DFT (PBEsol) predicts that N<sub>C</sub> (next to 6 Zr) in Al2 C2 Ta1 Zr3 (#156) (substitution level 1/8) has a density of states within about 0.4 eV of the Fermi energy of 0.360 states/eV per atom. DFT (PBEsol) gives tetragonal Ta<sub>5</sub>Si<sub>3</sub> a density of states within about 0.4 eV of the Fermi energy of 0.364 states/eV per atom.